cluster of 3 Pd atoms on Ru(0001) (lowest-energy flat-lying configuration) was studied in r²SCAN+rVV10, where its closest Pd···Pd contact within the cluster equals 2.77 Å, its d_min(Ru_surf) equals 2.60 Å, its Bader charge transfer from the cluster to the support (positive when the cluster loses electrons) equals -0.44 e, its total Hirshfeld spin moment of the cluster equals 0.0 Bohr magnetons and its adhesion energy relative to the free cluster frozen in its supported geometry (positive = bound) equals 9.40 eV.